DFT-r2SCAN predicts that Hf2Zr3NbN6 (hafnium zirconium niobium nitride) (C2/m, No. 12) has a Drude plasma frequency of 5.86 eV, a root-mean-square Fermi velocity of 7.14 ×10⁵ m/s, a resistivity–mean free path product (ρλ) of 11.1 ×10⁻¹⁶ Ω m², a plasma frequency along the direction where it is lowest of 5.27 eV, a largest principal value of ω_p of 6.49 eV and a ρλ along the most favorable axis of 9.54 ×10⁻¹⁶ Ω m².
DFT-r2SCAN predicts that Sr2Ag16In intermetallic (R3m, No. 160) has a Drude plasma frequency of 4.95 eV, a root-mean-square Fermi velocity of 7.43 ×10⁵ m/s, a resistivity–mean free path product (ρλ) of 16.0 ×10⁻¹⁶ Ω m², a plasma frequency along the direction where it is lowest of 4.62 eV, a largest principal value of ω_p of 5.54 eV and a ρλ along the most favorable axis of 13.8 ×10⁻¹⁶ Ω m².
DFT-r2SCAN gives Mn2Pd5In intermetallic (Pbam, No. 55) a Drude plasma frequency of 4.62 eV, a root-mean-square Fermi velocity of 7.45 ×10⁵ m/s, a resistivity–mean free path product (ρλ) of 18.6 ×10⁻¹⁶ Ω m², a plasma frequency along the direction where it is lowest of 4.33 eV, a largest principal value of ω_p of 4.83 eV and a ρλ along the most favorable axis of 17.9 ×10⁻¹⁶ Ω m².
DFT-r2SCAN predicts that MnPdPtGa (I-4m2) has a Drude plasma frequency of 4.52 eV, a root-mean-square Fermi velocity of 6.51 ×10⁵ m/s, a resistivity–mean free path product (ρλ) of 16.4 ×10⁻¹⁶ Ω m², a plasma frequency along the direction where it is lowest of 2.66 eV, a largest principal value of ω_p of 5.20 eV and a ρλ along the most favorable axis of 12.7 ×10⁻¹⁶ Ω m².
r²SCAN+U predicts that Sr4MgFe3O12 (strontium magnesium iron oxide) (Im-3m, No. 229) has a Drude plasma frequency of 2.83 eV, a root-mean-square Fermi velocity of 3.61 ×10⁵ m/s, a resistivity–mean free path product (ρλ) of 26.8 ×10⁻¹⁶ Ω m² and a spin polarization of the current of 56 %.
DFT-r2SCAN predicts that La3VN5 (I4/mcm) has a Drude plasma frequency of 2.01 eV, a root-mean-square Fermi velocity of 2.43 ×10⁵ m/s, a resistivity–mean free path product (ρλ) of 32.7 ×10⁻¹⁶ Ω m², a plasma frequency along the direction where it is lowest of 1.69 eV, a largest principal value of ω_p of 2.15 eV and a ρλ along the most favorable axis of 29.4 ×10⁻¹⁶ Ω m².
DFT-r2SCAN predicts that Co2TiGe (cobalt titanium germanide) (Fm-3m, No. 225) has a Drude plasma frequency of 2.95 eV, a root-mean-square Fermi velocity of 4.57 ×10⁵ m/s, a resistivity–mean free path product (ρλ) of 26.1 ×10⁻¹⁶ Ω m² and a spin polarization of the current of 100 %.
DFT-r2SCAN gives Y3GaO (Cmcm) a Drude plasma frequency of 2.78 eV, a root-mean-square Fermi velocity of 3.54 ×10⁵ m/s, a resistivity–mean free path product (ρλ) of 24.8 ×10⁻¹⁶ Ω m², a plasma frequency along the direction where it is lowest of 0.72 eV, a largest principal value of ω_p of 4.38 eV and a ρλ along the most favorable axis of 10.6 ×10⁻¹⁶ Ω m².
DFT-r2SCAN gives LaCuSi2 (lanthanum copper silicide) (Cmcm, No. 63) a Drude plasma frequency of 3.57 eV, a root-mean-square Fermi velocity of 6.04 ×10⁵ m/s, a resistivity–mean free path product (ρλ) of 24.6 ×10⁻¹⁶ Ω m², a plasma frequency along the direction where it is lowest of 3.31 eV, a largest principal value of ω_p of 4.02 eV and a ρλ along the most favorable axis of 20.7 ×10⁻¹⁶ Ω m².
DFT-r2SCAN gives VFeCoGe (vanadium iron cobalt germanide) (F-43m, No. 216) a Drude plasma frequency of 1.99 eV, a root-mean-square Fermi velocity of 2.48 ×10⁵ m/s, a resistivity–mean free path product (ρλ) of 30.8 ×10⁻¹⁶ Ω m² and a spin polarization of the current of 94 %.
DFT-r2SCAN predicts that Co3Ga intermetallic (I4/mmm, No. 139) has a Drude plasma frequency of 6.29 eV, a root-mean-square Fermi velocity of 5.52 ×10⁵ m/s, a resistivity–mean free path product (ρλ) of 9.10 ×10⁻¹⁶ Ω m², a plasma frequency along the direction where it is lowest of 6.10 eV, a largest principal value of ω_p of 6.66 eV and a ρλ along the most favorable axis of 8.66 ×10⁻¹⁶ Ω m².
r²SCAN+rVV10 gives Ca3NiSb3 (calcium nickel antimonide) (C2/m, No. 12) a Drude plasma frequency of 2.39 eV, a root-mean-square Fermi velocity of 3.84 ×10⁵ m/s, a resistivity–mean free path product (ρλ) of 35.2 ×10⁻¹⁶ Ω m², a plasma frequency along the direction where it is lowest of 1.82 eV, a largest principal value of ω_p of 2.96 eV and a ρλ along the most favorable axis of 24.7 ×10⁻¹⁶ Ω m².
DFT-r2SCAN predicts that Mg2MnCr3S8 (R-3m) has a Drude plasma frequency of 1.30 eV, a root-mean-square Fermi velocity of 2.38 ×10⁵ m/s, a resistivity–mean free path product (ρλ) of 79.0 ×10⁻¹⁶ Ω m², a plasma frequency along the direction where it is lowest of 1.13 eV, a largest principal value of ω_p of 1.57 eV and a ρλ along the most favorable axis of 57.4 ×10⁻¹⁶ Ω m².
DFT-r2SCAN gives SrMnN3 (Cmcm) a Drude plasma frequency of 2.16 eV, a root-mean-square Fermi velocity of 3.04 ×10⁵ m/s, a resistivity–mean free path product (ρλ) of 33.7 ×10⁻¹⁶ Ω m², a plasma frequency along the direction where it is lowest of 0.76 eV, a largest principal value of ω_p of 2.99 eV and a ρλ along the most favorable axis of 18.2 ×10⁻¹⁶ Ω m².
DFT-r2SCAN predicts that YSc2Ga9 intermetallic (P4/mmm, No. 123) has a Drude plasma frequency of 6.32 eV, a root-mean-square Fermi velocity of 8.01 ×10⁵ m/s, a resistivity–mean free path product (ρλ) of 10.9 ×10⁻¹⁶ Ω m², a plasma frequency along the direction where it is lowest of 6.29 eV, a largest principal value of ω_p of 6.38 eV and a ρλ along the most favorable axis of 10.9 ×10⁻¹⁶ Ω m².
DFT-r2SCAN predicts that Y2Ni5P3 (yttrium nickel phosphide) (Cmc2_1, No. 36) has a Drude plasma frequency of 2.25 eV, a root-mean-square Fermi velocity of 2.42 ×10⁵ m/s, a resistivity–mean free path product (ρλ) of 24.6 ×10⁻¹⁶ Ω m², a plasma frequency along the direction where it is lowest of 1.17 eV, a largest principal value of ω_p of 3.06 eV and a ρλ along the most favorable axis of 13.7 ×10⁻¹⁶ Ω m².
DFT-r2SCAN gives Ba2Au3Ga4Ge (barium gold gallium germanide) (P-4m2, No. 115) a Drude plasma frequency of 3.86 eV, a root-mean-square Fermi velocity of 5.07 ×10⁵ m/s, a resistivity–mean free path product (ρλ) of 18.0 ×10⁻¹⁶ Ω m², a plasma frequency along the direction where it is lowest of 2.10 eV, a largest principal value of ω_p of 4.49 eV and a ρλ along the most favorable axis of 13.7 ×10⁻¹⁶ Ω m².
DFT-r2SCAN predicts that RhLaGeSi2 (I4mm, No. 107) has a Drude plasma frequency of 3.83 eV, a root-mean-square Fermi velocity of 5.63 ×10⁵ m/s, a resistivity–mean free path product (ρλ) of 19.8 ×10⁻¹⁶ Ω m², a plasma frequency along the direction where it is lowest of 3.68 eV, a largest principal value of ω_p of 3.91 eV and a ρλ along the most favorable axis of 19.6 ×10⁻¹⁶ Ω m².
DFT-r2SCAN gives Ba3Sr4Au2 intermetallic (C2/m, No. 12) a Drude plasma frequency of 1.78 eV, a root-mean-square Fermi velocity of 2.91 ×10⁵ m/s, a resistivity–mean free path product (ρλ) of 48.7 ×10⁻¹⁶ Ω m², a plasma frequency along the direction where it is lowest of 1.63 eV, a largest principal value of ω_p of 1.96 eV and a ρλ along the most favorable axis of 40.4 ×10⁻¹⁶ Ω m².
DFT-r2SCAN predicts that ZrPdZn4 intermetallic (P6/mmm, No. 191) has a Drude plasma frequency of 4.38 eV, a root-mean-square Fermi velocity of 6.45 ×10⁵ m/s, a resistivity–mean free path product (ρλ) of 17.6 ×10⁻¹⁶ Ω m², a plasma frequency along the direction where it is lowest of 4.17 eV, a largest principal value of ω_p of 4.77 eV and a ρλ along the most favorable axis of 15.1 ×10⁻¹⁶ Ω m².
DFT-r2SCAN gives SrMnAgP (P4/nmm) a Drude plasma frequency of 1.72 eV, a root-mean-square Fermi velocity of 2.56 ×10⁵ m/s, a resistivity–mean free path product (ρλ) of 50.9 ×10⁻¹⁶ Ω m², a plasma frequency along the direction where it is lowest of 1.28 eV, a largest principal value of ω_p of 1.90 eV and a ρλ along the most favorable axis of 45.5 ×10⁻¹⁶ Ω m².
DFT-r2SCAN gives NiAuZn2 intermetallic (P4/mmm, No. 123) a Drude plasma frequency of 7.32 eV, a root-mean-square Fermi velocity of 8.54 ×10⁵ m/s, a resistivity–mean free path product (ρλ) of 8.01 ×10⁻¹⁶ Ω m², a plasma frequency along the direction where it is lowest of 7.24 eV, a largest principal value of ω_p of 7.48 eV and a ρλ along the most favorable axis of 7.97 ×10⁻¹⁶ Ω m².
DFT-r2SCAN gives Zr2Rh3Ir3 intermetallic (Pmmm, No. 47) a Drude plasma frequency of 5.79 eV, a root-mean-square Fermi velocity of 5.40 ×10⁵ m/s, a resistivity–mean free path product (ρλ) of 8.61 ×10⁻¹⁶ Ω m², a plasma frequency along the direction where it is lowest of 5.68 eV, a largest principal value of ω_p of 5.91 eV and a ρλ along the most favorable axis of 8.36 ×10⁻¹⁶ Ω m².
DFT-r2SCAN predicts that Sr2PdAu4Sn3 intermetallic (P-4m2, No. 115) has a Drude plasma frequency of 4.66 eV, a root-mean-square Fermi velocity of 7.03 ×10⁵ m/s, a resistivity–mean free path product (ρλ) of 16.4 ×10⁻¹⁶ Ω m², a plasma frequency along the direction where it is lowest of 3.45 eV, a largest principal value of ω_p of 5.16 eV and a ρλ along the most favorable axis of 13.3 ×10⁻¹⁶ Ω m².
DFT-r2SCAN gives NaTi5Se8 (C2/m) a Drude plasma frequency of 1.33 eV, a root-mean-square Fermi velocity of 2.23 ×10⁵ m/s, a resistivity–mean free path product (ρλ) of 68.2 ×10⁻¹⁶ Ω m², a plasma frequency along the direction where it is lowest of 0.65 eV, a largest principal value of ω_p of 2.07 eV and a ρλ along the most favorable axis of 30.3 ×10⁻¹⁶ Ω m².
DFT-r2SCAN gives MoGe2 (P6222) a Drude plasma frequency of 0.48 eV, a root-mean-square Fermi velocity of 1.67 ×10⁵ m/s, a resistivity–mean free path product (ρλ) of 396 ×10⁻¹⁶ Ω m², a plasma frequency along the direction where it is lowest of 0.40 eV, a largest principal value of ω_p of 0.51 eV and a ρλ along the most favorable axis of 356 ×10⁻¹⁶ Ω m².
DFT-r2SCAN gives URh3B (uranium rhodium boride) (Pm-3m, No. 221) a Drude plasma frequency of 2.72 eV, a root-mean-square Fermi velocity of 2.34 ×10⁵ m/s, a resistivity–mean free path product (ρλ) of 19.7 ×10⁻¹⁶ Ω m² and a spin polarization of the current of 10 %.
DFT-r2SCAN predicts that Y3RhPt2ZnSn2 (Amm2) has a Drude plasma frequency of 3.58 eV, a root-mean-square Fermi velocity of 3.84 ×10⁵ m/s, a resistivity–mean free path product (ρλ) of 17.0 ×10⁻¹⁶ Ω m², a plasma frequency along the direction where it is lowest of 2.76 eV, a largest principal value of ω_p of 4.51 eV and a ρλ along the most favorable axis of 10.2 ×10⁻¹⁶ Ω m².
DFT-r2SCAN gives YFe2C2 (yttrium iron carbide) (Fddd, No. 70) a Drude plasma frequency of 3.10 eV, a root-mean-square Fermi velocity of 2.60 ×10⁵ m/s, a resistivity–mean free path product (ρλ) of 14.8 ×10⁻¹⁶ Ω m², a plasma frequency along the direction where it is lowest of 2.46 eV, a largest principal value of ω_p of 3.95 eV and a ρλ along the most favorable axis of 9.61 ×10⁻¹⁶ Ω m².
DFT-r2SCAN predicts that Sc2GaGe (P21/m) has a Drude plasma frequency of 3.55 eV, a root-mean-square Fermi velocity of 3.86 ×10⁵ m/s, a resistivity–mean free path product (ρλ) of 15.8 ×10⁻¹⁶ Ω m², a plasma frequency along the direction where it is lowest of 2.18 eV, a largest principal value of ω_p of 4.96 eV and a ρλ along the most favorable axis of 8.22 ×10⁻¹⁶ Ω m².
DFT-r2SCAN predicts that CaZn7Al5 (Imm2) has a Drude plasma frequency of 5.51 eV, a root-mean-square Fermi velocity of 8.10 ×10⁵ m/s, a resistivity–mean free path product (ρλ) of 14.2 ×10⁻¹⁶ Ω m², a plasma frequency along the direction where it is lowest of 4.48 eV, a largest principal value of ω_p of 6.66 eV and a ρλ along the most favorable axis of 10.8 ×10⁻¹⁶ Ω m².
DFT-r2SCAN predicts that Au2AgSn intermetallic (Fm-3m, No. 225) has a Drude plasma frequency of 5.98 eV, a root-mean-square Fermi velocity of 10.9 ×10⁵ m/s and a resistivity–mean free path product (ρλ) of 16.7 ×10⁻¹⁶ Ω m².